At the r²SCAN level, an O atom (bonded to 2 Ga and 1 Zn; 2.60 Å from the defect) at interstitial H (charge -1; as a hydroxyl; nearest metals Zn at 2.4 Å, Ga at 2.4 Å, Ga at 2.4 Å, Zn at 2.5 Å and Ga at 2.6 Å) in Ga-Zn-O in the amorphous phase (Ga:Zn at. ratio 2:1) (remark: not checked against measurements; a learned potential made the glass; metals trap two of the electrons; includes a lasting rearrangement of the glass; without the cell's charged background, about 0.2 eV higher per unit of positive charge; with the core hole its sign may differ) shows a ΔEB(O 1s, initial state) with respect to the pristine-film O average of -0.35 eV and a ΔEB(O 1s, initial state) with respect to the same site in the defect-free cell of -0.14 eV.